Simulation summary

formula	case	functional	remark	reaction free energy at 298 K and 1 bar [kJ/mol]	reaction free energy at 500 K and 1 bar [kJ/mol]	reaction free energy at 700 K and 1 bar [kJ/mol]
the gas-phase reaction Al(Me-amd)3 + H2O → Al(OH)(Me-amd)2 + HMe-amd	Me-amd: N,N'-dimethylacetamidinato	ωB97M-V//PBE0-D3(BJ)	not checked against measurements	-11	-25	-40